Simulation summary

monoclinic As₃Ga₇Sb₄ [Cm], point defect V_As⁰ (site 2 of 3), 42-atom cell by r2SCAN (remark: doubtful: a label or description may not fit the structure that was computed) -> mean outward relaxation of the nearest neighbours around the defect -0.639 Å